DFT (r2SCAN) gives SrCuO₂ (strontium copper oxide) (space group Cmcm, no. 63) (under biaxial strain of -3% in the (010) plane) a distance from O to its farthest first-shell neighbor of 1.928 Å and a perpendicular strain ε⊥ along the (010) normal of 2.069 %. HISS predicts that intermetallic MgPd₅ (space group Cmmm, no. 65) has a bulk modulus B of 146 GPa. DFT (PBEsol) gives ordered Ga₀.₇₅Al₀.₂₅P₀.₇₅Sb₀.₂₅ (space group Cm, no. 8) a volume of 22 Å^3/atom. hybrid DFT (HSE06) predicts that intermetallic MgHfRuRh (space group F4̄3m, no. 216) has a volume of 16 Å^3/atom. DFT (PBEsol) predicts that TiMo₄AlC₂ (titanium molybdenum aluminum carbide) (space group P6̄m2, no. 187) has a volume of 13 Å^3/atom. PET-OMat-S (machine-learned potential) gives VNiSi (vanadium nickel silicide) (space group P6₃/mmc, no. 194) a volume of 12 Å^3/atom. DFT (PBEsol) gives calcium peroxide (space group Immm, no. 71) a calculated minimum direct band gap of 2.374 eV. DFT (PBEsol) gives LiTiRuP (space group F-43m) a softest optical mode frequency at q = 0 (negative if unstable) of 256.9 cm⁻¹, a relative permittivity εr (electronic contribution, averaged over directions) of 19.74, a long-wavelength index of refraction (isotropic average) of 4.443 and a Δn (ne − no) of 0.000. DFT (r2SCAN) gives LiSrCuF6 (space group P312) (+1.5% uniaxial strain along [1-100]) a magnetic moment of 0.2 μB/atom. PET-OMat-S (machine-learned potential) gives NaLi₂BiI₆ (sodium lithium bismuth iodide) (space group R3, no. 146) (under biaxial strain of -1.5% in the (0001) plane) a volume of 36 Å^3/atom. hybrid DFT (HSE06) predicts that LaNi₄Ge (lanthanum nickel germanide) (space group Cmmm, no. 65) has a volume of 15 Å^3/atom. r2SCAN+D4 gives Li3H3P2 (space group Pm) (remark: doubtful) a hole conductivity effective mass (directional harmonic mean) of 0.666 m₀.